First-principles data

Ni2RhGe (nickel rhodium germanide) in P2_1
functional: DFT-r2SCAN
Fermi-level density of states: 0.83 per eV per atom

intermetallic Mg2HfZn6 in Immm
functional: DFT-r2SCAN
Fermi-level density of states: 0.33 per eV per atom

LaFeCuSi2 (lanthanum iron copper silicide) in I-4m2
functional: DFT-r2SCAN
Fermi-level density of states: 0.46 per eV per atom

intermetallic Sc3Mg3PdAu2 in P-62m
functional: DFT-r2SCAN
Fermi-level density of states: 0.95 per eV per atom

TaPt6Cu in P4/mmm
functional: DFT-r2SCAN
Fermi-level density of states: 0.79 per eV per atom

Pd7SnSi2 (palladium tin silicide) in I4/mmm
functional: DFT-r2SCAN
Fermi-level density of states: 0.30 per eV per atom

intermetallic Y4MgSn4 in Pnma
functional: DFT-r2SCAN
Fermi-level density of states: 0.50 per eV per atom

Ti2Nb2GaC3 (titanium niobium gallium carbide) in P6_3/mmc
functional: DFT-r2SCAN
Fermi-level density of states: 0.58 per eV per atom

Zr2NbBi in P4/mmm
functional: DFT-r2SCAN
Fermi-level density of states: 0.58 per eV per atom

intermetallic LaNiAl5 in P4/mmm
functional: DFT-r2SCAN
Fermi-level density of states: 0.37 per eV per atom

CaNiRhSi2 (calcium nickel rhodium silicide) in I-4m2
functional: DFT-r2SCAN
Fermi-level density of states: 0.55 per eV per atom

Ac3Bi2Te (actinium bismuth telluride) in Immm
functional: r2SCAN+rVV10
Fermi-level density of states: 0.33 per eV per atom

U3Ni2P4 (uranium nickel phosphide) in C2/m
functional: DFT-r2SCAN
Fermi-level density of states: 0.73 per eV per atom

intermetallic Pt4AgAu4 in I4/mmm
functional: DFT-r2SCAN
Fermi-level density of states: 0.58 per eV per atom

Hf3Mn2Ga in P4/mmm
functional: DFT-r2SCAN
Fermi-level density of states: 0.49 per eV per atom

Zr2Co3Ga5 in Ibam
functional: DFT-r2SCAN
Fermi-level density of states: 0.31 per eV per atom